Calculated properties

[HSE] tetragonal TaNi in P4/nmm: N(E) within ~0.4 eV of EF = 0.409 states/eV per atom, G_VRH = 96.94 GPa, E_VRH = 254.9 GPa, C11 = 315.7 GPa, C12 = 198.8 GPa, C13 = 171.7 GPa
[HSE] tetragonal MgMoPt6 in P4/mmm, neutral molybdenum antisite on the platinum site (next to 4 Mg and 8 Pt), 32-atom cell: N(E) within ~0.4 eV of EF = 0.543 states/eV per atom
[r2SCAN+SOC] purple plague (gold dialuminide) (remark: doubtful): N(E) within ~0.4 eV of EF = 0.305 states/eV per atom
[r2SCAN+SOC] Hf12In3Ga in P4/mmm, Ti substituting for Hf (site 1 of 5), 1 in 24: N(E) within ~0.4 eV of EF = 0.820 states/eV per atom
[rMS-RPBEl] fluorite-type PtSn2 in Fm-3m, Sc substituting for Sn, 1 in 16: N(E) within ~0.4 eV of EF = 0.342 states/eV per atom
[r2SCAN+rVV10] cubic V4CoRu3 in Im-3m: N(E) within ~0.4 eV of EF = 0.917 states/eV per atom, spin polarization P close to the Fermi level = 55.80 %, max. atomic spin moment ms = 1.596 Bohr magnetons
[r²SCAN] tetragonal Cu3AsS4, bismuth-on-sulfur substitution, 1 in 16: N(E) within ~0.4 eV of EF = 0.278 states/eV per atom
[r²SCAN] orthorhombic FeCo6Ni5 in Immm: N(E) within ~0.4 eV of EF = 0.873 states/eV per atom, spin polarization P close to the Fermi level = -69.53 %, G_VRH = 73.95 GPa, E_VRH = 198.7 GPa, max. atomic spin moment ms = 2.986 Bohr magnetons, Voigt-Reuss-Hill Poisson ratio ν_VRH = 0.344
[r²SCAN] NbRh2Zn in I4/mmm, neutral Nb-on-Zn antisite, 32-atom cell: N(E) within ~0.4 eV of EF = 0.432 states/eV per atom
[r2SCAN+D3(BJ)-ATM] monoclinic Ge3SiC in Cm: N(E) within ~0.4 eV of EF = 0.043 states/eV per atom
[optPBE-vdW] monoclinic La2Ru2CGe2 in C2/m, yttrium-on-lanthanum substitution, 1 in 8: N(E) within ~0.4 eV of EF = 0.522 states/eV per atom
[r2SCAN+D3(BJ)] monoclinic tricopper silicide in C2/m, bismuth-on-silicon substitution, 1 in 8: N(E) within ~0.4 eV of EF = 0.286 states/eV per atom
[SOGGA] Ba2CaRuSe6 in C2/m: N(E) within ~0.4 eV of EF = 0.672 states/eV per atom, spin polarization P close to the Fermi level = -3.24 %, max. atomic spin moment ms = 0.118 Bohr magnetons
[GGA-PBEsol] tetragonal SrAu3Ga in P4/nmm: N(E) within ~0.4 eV of EF = 0.340 states/eV per atom
[HSE] La6SiP2S3 in C2/m, neutral P vacancy, 36-atom cell: N(E) within ~0.4 eV of EF = 0.306 states/eV per atom
[r²SCAN] tetragonal ZrGaSe in P4/nmm: N(E) within ~0.4 eV of EF = 0.466 states/eV per atom
[optB86b-vdW] tetragonal ordered Sr0.5Ca0.5IrSi in P4mm, neutral missing calcium atom, 24-atom cell: N(E) within ~0.4 eV of EF = 0.486 states/eV per atom
[r2SCAN+rVV10] Zr3O in P6322, H substituting for O, 1 in 6: N(E) within ~0.4 eV of EF = 0.663 states/eV per atom
[optB88-vdW] tetragonal MgY2ScC in P4/mmm: N(E) within ~0.4 eV of EF = 0.908 states/eV per atom
[HSE] tetragonal Pd2CuAl in I4/mmm, iron-on-palladium substitution, 6.25% Fe: N(E) within ~0.4 eV of EF = 0.233 states/eV per atom, spin polarization P close to the Fermi level = -9.98 %, net spin magnetisation per cell = 2.413 Bohr magnetons, max. atomic spin moment ms = 2.925 Bohr magnetons
[r²SCAN] trigonal Ag4Cu5 in P3m1, gold-on-silver substitution (site 3 of 4), 6.25% Au: N(E) within ~0.4 eV of EF = 0.268 states/eV per atom
[HSE] Nb4SnAuC2 in C2/m: N(E) within ~0.4 eV of EF = 0.286 states/eV per atom
[BEEF-vdW] rhombohedral Ce5Fe2B6 in R-3m, neutral missing cerium atom (14-fold site), 52-atom cell (remark: doubtful: this method may have relaxed the cell to another structure than the given one): N(E) within ~0.4 eV of EF = 1.318 states/eV per atom
[LDA] Y2Pt in Pnma: N(E) within ~0.4 eV of EF = 0.944 states/eV per atom